harmonic transition-state theory on rev-vdW-DF2 predicts that the decomposition of surface-bound CH3NHCH2 to surface-bound CH3NHCH and hydrogen adatom on Ru(0001) (remark: this method missed its lab check on barriers) has a log10 of the rate constant of the forward reaction in s⁻¹ at 200 °C of 10.5, a log10 of the rate constant of the forward reaction in s⁻¹ at 300 °C of 10.9, a log10 of the rate constant of the forward reaction in s⁻¹ at 400 °C of 11.3 and a common logarithm of the rate constant of the back reaction in s⁻¹ per site, at 300 °C and unit coverages of 8.0.
harmonic transition-state theory on rev-vdW-DF2 predicts that CH2NHC* ⟶ CH2NC* + H* at the Ni-terminated (100) facet of δ-phase Ni2Si (lattice constants b < a < c) (remark: this method missed its lab check on barriers) has a log10 of the rate constant of the forward reaction in s⁻¹ at 200 °C of 5.8, a log10 of the rate constant of the forward reaction in s⁻¹ at 300 °C of 7.2, a log10 of the rate constant of the forward reaction in s⁻¹ at 400 °C of 8.2 and a common logarithm of the rate constant of the back reaction in s⁻¹ per site, at 300 °C and unit coverages of 2.3.
harmonic transition-state theory on optB88-vdW//rev-vdW-DF2 gives the reaction CH2OH* → CHOH* + H* on N-terminated ε-TaN(10-11) (remark: the same calculation in rev-vdW-DF2 missed its lab check on barriers) a log10 of the rate constant of the forward reaction in s⁻¹ at 200 °C of 5.1, a log10 of the rate constant of the forward reaction in s⁻¹ at 300 °C of 6.4, a log10 of the rate constant of the forward reaction in s⁻¹ at 400 °C of 7.4 and a common logarithm of the rate constant of the back reaction in s⁻¹ per site, at 300 °C and unit coverages of 0.7.
harmonic transition-state theory on RPBE//rev-vdW-DF2 gives the reaction Mo(C6H6)2* + O* → Mo(C6H6)* + cyclo[CH(O)CHCHCHCHCH]* on Mo(110) (remark: the path may rise further; only an estimate, as no saddle converged) a log10 of the forward rate constant in s⁻¹ at 200 °C, per site at unit coverages of -0.2, a log10 of the forward rate constant in s⁻¹ at 300 °C, per site at unit coverages of 1.9, a log10 of the forward rate constant in s⁻¹ at 400 °C, per site at unit coverages of 3.4 and a common logarithm of the rate constant of the back reaction in s⁻¹ per site, at 300 °C and unit coverages of -1.4.
harmonic transition-state theory on RPBE//rev-vdW-DF2 gives the dissociation step *CCHC(CHC)CHC → *CCHCCHC + *CHC on the (111) facet of Ni a log10 of the rate constant of the forward reaction in s⁻¹ at 200 °C of 0.5, a log10 of the rate constant of the forward reaction in s⁻¹ at 300 °C of 2.8, a log10 of the rate constant of the forward reaction in s⁻¹ at 400 °C of 4.4 and a common logarithm of the rate constant of the back reaction in s⁻¹ per site, at 300 °C and unit coverages of 3.4.
harmonic transition-state theory on rev-vdW-DF2 predicts that the transfer of one H atom from adsorbed Cp to the Si-terminated TaSi2(10-12) surface to leave adsorbed cyclo[CCHCHCHCH] (remark: this method missed its lab check on barriers) has a log10 of the rate constant of the forward reaction in s⁻¹ at 200 °C of 4.6, a log10 of the rate constant of the forward reaction in s⁻¹ at 300 °C of 6.2, a log10 of the rate constant of the forward reaction in s⁻¹ at 400 °C of 7.3 and a common logarithm of the rate constant of the back reaction in s⁻¹ per site, at 300 °C and unit coverages of 3.4.
harmonic transition-state theory on RPBE//rev-vdW-DF2 predicts that splitting of chemisorbed SiF4 into adsorbed SiF3 and a fluorine adatom on Si-terminated C54-type TiSi2(111) (remark: DFT didn't follow the whole path) has a log10 of the rate constant of the forward reaction in s⁻¹ at 200 °C of 0.4, a log10 of the rate constant of the forward reaction in s⁻¹ at 300 °C of 2.3, a log10 of the rate constant of the forward reaction in s⁻¹ at 400 °C of 3.7, a common logarithm of the rate constant of the back reaction in s⁻¹ per site, at 300 °C and unit coverages of 2.9 and a log10 of the reactive sticking probability at 300 °C of -13.5.
harmonic transition-state theory on RPBE//rev-vdW-DF2 gives the reaction CH2CCH* + O* → CH2CC* + OH* on Cu(111) a log10 of the forward rate constant in s⁻¹ at 200 °C, per site at unit coverages of 5.8, a log10 of the forward rate constant in s⁻¹ at 300 °C, per site at unit coverages of 7.1, a log10 of the forward rate constant in s⁻¹ at 400 °C, per site at unit coverages of 8.0 and a common logarithm of the rate constant of the back reaction in s⁻¹ per site, at 300 °C and unit coverages of 5.8.
harmonic transition-state theory on RPBE//rev-vdW-DF2 gives the reaction WBr4* → WBr3* + Br* on W(110) (remark: the barrier may be too low, as DFT didn't follow the whole path; a reactant or product has no intact minimum) a log10 of the rate constant of the forward reaction in s⁻¹ at 200 °C of 11.1, a log10 of the rate constant of the forward reaction in s⁻¹ at 300 °C of 11.3 and a log10 of the rate constant of the forward reaction in s⁻¹ at 400 °C of 11.5.
harmonic transition-state theory on rev-vdW-DF2 gives the decomposition of surface-bound RhF2 to surface-bound RhF and fluorine adatom on Rh(111) (remark: this method missed its lab check on barriers; no saddle, as the path falls straight to the products) a log10 of the rate constant of the forward reaction in s⁻¹ at 200 °C of 9.6, a log10 of the rate constant of the forward reaction in s⁻¹ at 300 °C of 10.4, a log10 of the rate constant of the forward reaction in s⁻¹ at 400 °C of 10.9 and a common logarithm of the rate constant of the back reaction in s⁻¹ per site, at 300 °C and unit coverages of 11.1.
harmonic transition-state theory on RPBE//rev-vdW-DF2 gives the decomposition of chemisorbed or physisorbed SiI3CH2CHCH2 to surface-bound SiI2CH2CHCH2 and I on Co/Si-terminated CoSi(100) a log10 of the rate constant of the forward reaction in s⁻¹ at 200 °C of 9.9, a log10 of the rate constant of the forward reaction in s⁻¹ at 300 °C of 10.3, a log10 of the rate constant of the forward reaction in s⁻¹ at 400 °C of 10.7 and a log10 of the reactive sticking probability at 300 °C of -5.3.
harmonic transition-state theory on r²SCAN+rVV10//rev-vdW-DF2 predicts that the reaction Ti(CH3CH(CH3)O)N* + H* → TiN* + CH3CH(CH3)OH* on N/Ti-terminated TiN(100) (remark: the same calculation in rev-vdW-DF2 missed its lab check on barriers; the saddle is only one stage's, and another may be higher; DFT didn't follow the whole path) has a log10 of the forward rate constant in s⁻¹ at 200 °C, per site at unit coverages of -11.3, a log10 of the forward rate constant in s⁻¹ at 300 °C, per site at unit coverages of -6.8, a log10 of the forward rate constant in s⁻¹ at 400 °C, per site at unit coverages of -3.7 and a common logarithm of the rate constant of the back reaction in s⁻¹ per site, at 300 °C and unit coverages of 9.5.
harmonic transition-state theory on RPBE//rev-vdW-DF2 predicts that CH2NH* ⟶ CHNH* + H* at the Al-terminated (110) facet of γ-phase TiAl has a log10 of the rate constant of the forward reaction in s⁻¹ at 200 °C of 10.9, a log10 of the rate constant of the forward reaction in s⁻¹ at 300 °C of 11.3, a log10 of the rate constant of the forward reaction in s⁻¹ at 400 °C of 11.6, a common logarithm of the rate constant of the back reaction in s⁻¹ per site, at 300 °C and unit coverages of 7.8 and a log10 of the reactive sticking probability at 300 °C of -0.8.
harmonic transition-state theory on r²SCAN+rVV10//rev-vdW-DF2 predicts that the reaction RhH(PF3)4* + H* → Rh(PF3)4* + H2* on Al/Rh-terminated RhAl(110) (remark: the same calculation in rev-vdW-DF2 missed its lab check on barriers; the barrier may be too low, as DFT didn't follow the whole path) has a log10 of the forward rate constant in s⁻¹ at 200 °C, per site at unit coverages of 5.2, a log10 of the forward rate constant in s⁻¹ at 300 °C, per site at unit coverages of 6.7, a log10 of the forward rate constant in s⁻¹ at 400 °C, per site at unit coverages of 7.7 and a common logarithm of the rate constant of the back reaction in s⁻¹ per site, at 300 °C and unit coverages of -3.8.
harmonic transition-state theory on r²SCAN+rVV10//rev-vdW-DF2 gives dissociation of adsorbed SiH3N(CH3)2 into SiH2N(CH3)2* and H* on Si-terminated t-MoSi2(112) (tetragonal) (remark: the same calculation in rev-vdW-DF2 missed its lab check on barriers; the saddle has no imaginary mode on a rigid slab) a log10 of the rate constant of the forward reaction in s⁻¹ at 200 °C of 7.4, a log10 of the rate constant of the forward reaction in s⁻¹ at 300 °C of 8.1, a log10 of the rate constant of the forward reaction in s⁻¹ at 400 °C of 8.6, a common logarithm of the rate constant of the back reaction in s⁻¹ per site, at 300 °C and unit coverages of -1.3 and a log10 of the reactive sticking probability at 300 °C of 0.0.
harmonic transition-state theory on rev-vdW-DF2 gives the dissociation step *Ir(C2H4)Cl2 → *IrCl2 + *C2H4 on the (111) facet of Ir (remark: this method missed its lab check on barriers) a log10 of the rate constant of the forward reaction in s⁻¹ at 200 °C of 8.4, a log10 of the rate constant of the forward reaction in s⁻¹ at 300 °C of 9.2 and a log10 of the rate constant of the forward reaction in s⁻¹ at 400 °C of 9.7.